Computed values

With r²SCAN+rVV10, we obtain for a lone Pd adatom on pristine Si(100) (asymmetric dimers, p(2×2) periodicity) (remark: this method missed its lab check on metal adatoms; one such structure, met by chance) an E_ads (free-atom reference) after it has entered or rearranged the surface of -5.013 eV.